First-principles data

Task: estimate the r²SCAN+U result for CuRhAsO6 (space group Cc) (remark: Some of its fitted couplings may be false, so none of these values can be relied on).
Answer: average spin moment m_s per Cu site including the moments it induces 1.6 μ_B and average spin moment m_s per Rh site including the moments it induces 1.4 μ_B

Q: What does r²SCAN shifted to the HSE06 gap give for Na2Cr2O7 (space group P-1)?
A: The n_∞ is 1.95, the high-frequency dielectric constant is 3.82, the refractive index at 589 nm is 2.03, the zero-frequency electronic birefringence Δn(0) is 0.120, the birefringence at 589 nm is 0.126 and the ν_d is 17.

Q: What does r2SCAN meta-GGA give for Rb2KPaS4 (space group P2/m)?
A: The band gap E_g neglecting spin-orbit coupling (r2SCAN) is 1.80 eV.

Task: estimate the r²SCAN+rVV10 result for C11H19NO6 (space group P21).
Answer: mean Bader atomic volume of carbon 7.3 Å^3, mean Bader atomic volume of hydrogen 6.1 Å^3, mean Bader atomic volume of oxygen 16.0 Å^3 and mean Bader atomic volume of nitrogen 12.8 Å^3

Task: estimate the r2SCAN meta-GGA result for eta-MgZn2 (space group P63/mmc).
Answer: absorption cross section per unit volume of a small sphere in water from 400 to 700 nm 6.3 μm²/μm³ and absorption cross section per unit volume of a small sphere in water from 700 to 1350 nm 2.1 μm²/μm³

Q: What does r²SCAN+rVV10 shifted to the HSE06 gap give for CdAlSbSe (space group R3m)?
A: The theoretical absorption edge offset above E_g is 0.56 eV, the direct absorption onset at α = 10 μm⁻¹ is 3.00 eV, the α_direct at λ = 589 nm is 2.3 per μm and the theoretical maximum power conversion efficiency of a 0.5 μm thick solar cell from direct absorption is 22.5 %.

Q: What does r2SCAN meta-GGA give for beta-Mn-type Mo3Re2C?
A: The ε″ (interband, 0.5 eV) is 101, the ε″ (interband, 0.75 eV) is 88, the ε″ (interband, 1 eV) is 76, the ε″ (interband, 1.25 eV) is 56, the ε″ (interband, 1.5 eV) is 41 and the ε″ (interband, 2 eV) is 34.

Q: What does r2SCAN meta-GGA give for Ir-193 Moessbauer spectrometry of YTiTaIr2 (space group I-4m2)?
A: The δ_IS (Ir, rel. to Ir metal) is 2.77 mm/s.